Calculated properties

LiSrRuF6 (space group P312)
functional: r²SCAN
electric field gradient V<sub>zz</sub> at Li: -0.01 ×10²¹ V/m²
asymmetry parameter of the electric field gradient at Li: 0.00
Li NQCC (absolute value): 0.0099 MHz
highest-frequency Li NQR line: 0.005 MHz
electric field gradient V<sub>zz</sub> at Sr: -4.90 ×10²¹ V/m²
asymmetry parameter of the electric field gradient at Sr: 0.00